First-principles data

N6NbTi5 in C2/m, neutral carbon interstitial defect, 36-atom supercell by GGA-PBEsol → largest displacement magnitude among host-lattice atoms 1.316 angstrom
LaZn2 in Fd-3m, neutral carbon interstitial defect, 24-atom supercell by GGA-PBE → largest displacement magnitude among host-lattice atoms 0.275 angstrom
NbO8Ti2V in P1, neutral hydrogen interstitial defect, 36-atom supercell by LDA → largest displacement magnitude among host-lattice atoms 0.498 angstrom
Hf3Se10Zr2 in P-3m1, neutral hydrogen interstitial defect, 45-atom supercell by PBE+D3(BJ) → largest displacement magnitude among host-lattice atoms 0.147 angstrom
CoFeNi in I4mm, neutral carbon interstitial defect, 27-atom supercell by GGA-PBE → largest displacement magnitude among host-lattice atoms 0.117 angstrom
Al3AsSb2 in P3m1, neutral Al interstitial, 36-atom cell by GGA-PBEsol → largest displacement magnitude among host-lattice atoms 0.126 angstrom
S3SeSn2 in P3m1, neutral sulfur self-interstitial, 36-atom supercell by PBE+D3(BJ) → largest displacement magnitude among host-lattice atoms 1.123 angstrom
BaPbF6 in R-3m, neutral Pb interstitial, under +1.6% of biaxial strain in the (0001) plane, 24-atom cell by GGA-PBEsol → largest displacement magnitude among host-lattice atoms 2.504 angstrom